HSE06 gives tetragonal In₂SnGeN₄ in No. 121 (remark: doubtful: the cell is unstable against strain in DFT) a c11 of 194.1 GPa, a c12 of 109.3 GPa, a c13 of 118.0 GPa, a c33 of 154.3 GPa and a c44 of -385.6 GPa. LDA predicts that tetragonal AlRh₂Ta in No. 123 has an elastic Debye temperature θ_D of 430.7 K. MS2 predicts that Ge3Pb2C3 in Fmm2 has a density of states N(E) averaged over approximately E_F ± 0.2 eV of 0.034 states/eV per atom. LDA predicts that zinc-blende magnesium selenide (biaxial ε_∥ = +1.2%, (001) plane) has a strain energy of 0.874 meV per atom and a half-trace of the in-plane stress tensor (compression negative) of 0.475 GPa.